Simulation summary

When MnN3Sr3 (P6_3/m, #176) is calculated with DFT (r2SCAN), the crystallographic density Dx is 4.49 g/cm^3, the formation energy ΔEcp relative to the most competing phases is -26 meV atom⁻¹, the E_coh per atom is 4.17 eV atom⁻¹ and the density of states at the Fermi energy is 0.45 per eV per atom.